DFT results

At the r²SCAN level, GeWO5 (space group I4mm) (remark: doubtful) shows a hole effective mass (harmonic mean over directions) of 1.414 m_e.

At the PET-OMat-S (machine-learned potential) level, K2Hg3Ge2S8 (space group C2) shows a formation energy per atom of -0.54 eV atom⁻¹.

According to CHGNet 0.3.0 (machine-learned potential), CuCdZn4O6 (space group R3) has a bulk elastic modulus of 106 GPa.

At the PBE level, δ-titanium nitride shows an electronic density of states near the Fermi level (within about 0.2 eV) of 0.429 states/eV per atom and a mean magnitude of the group velocity on the Fermi surface of 6.951 10⁵ m/s.

According to HSE06@PBE, HZO (HfZrO4) (space group P21) has a theoretical band-gap energy of 6.06 eV.

At the r²SCAN level, hexagonal WC (space group P-6m2) shows an electronic density of states near the Fermi level (within about 0.2 eV) of 0.148 states/eV per atom.

According to r²SCAN, Mn3Ni6InGa2 (space group P-3m1) has a theoretical band-gap energy of 0.00 eV.

According to PBEsol, a sheet of Hf2TiSnS8 (isotropic in-plane strain of +3.2%) has a mean nearest-neighbor separation of 2.495 Å, a vertical distance between the top and bottom atoms of 3.077 Å, a shortest Ti nearest-neighbour distance of 2.425 Å and a largest Ti–ligand distance in the first coordination shell of 2.473 Å.

According to r2SCAN+rVV10, Ge3C (space group P-3m1) (remark: doubtful) has an electronic density of states near the Fermi level (within about 0.2 eV) of 0.054 states/eV per atom.

According to PBE, Sc5InN6 (space group C2/m) (+1% biaxial strain in (001), no Poisson relaxation) has a theoretical E_g^dir of 0.953 eV.

According to PBEsol, GaAl2AsSb2 (space group Imm2) (remark: doubtful) has an average electron effective mass of 0.15 m_e.

At the SevenNet-l3i5 (machine-learned potential) level, MgCdZn2O4 (space group P3m1) shows a bulk elastic modulus of 114 GPa.